Computed values

- *CH3CH2CH2C → *CH3CH2CHC + *H over Rh(111): harmonic transition-state theory on rev-vdW-DF2 (remark: this method missed its lab check on barriers) log10 of the forward rate constant in s⁻¹ at 200 °C 6.7, log10 of the forward rate constant in s⁻¹ at 300 °C 7.8, log10 of the forward rate constant in s⁻¹ at 400 °C 8.6, log₁₀(k_−1/s⁻¹), reverse step, per site with θ = 1 for each reacting adsorbate, T = 300 °C 7.1
- *HCHO → *HCO + *H over Ru(0001): harmonic transition-state theory on RPBE//rev-vdW-DF2 log10 of the forward rate constant in s⁻¹ at 200 °C 13.0, log10 of the forward rate constant in s⁻¹ at 300 °C 13.1, log10 of the forward rate constant in s⁻¹ at 400 °C 13.1, log₁₀(k_−1/s⁻¹), reverse step, per site with θ = 1 for each reacting adsorbate, T = 300 °C 8.5, reactive sticking coefficient at 300 °C (log10) -0.1
- the reaction Mo(C6H6)2* → Mo(C6H6)* + C6H6* on Mo(110) precovered with 4.6 H per nm², 1.75 nm² cell: harmonic transition-state theory on r2SCAN+rVV10//rev-vdW-DF2 (remark: the same calculation in rev-vdW-DF2 missed its lab check on clean surfaces' barriers; a lower path, on which other bonds change too, may exist; the path may rise further; only an estimate, as no saddle converged; may be too fast, as any rise to the separated fragments isn't counted) log10 of the forward rate constant in s⁻¹ at 200 °C 0.4, log10 of the forward rate constant in s⁻¹ at 300 °C 2.4, log10 of the forward rate constant in s⁻¹ at 400 °C 3.9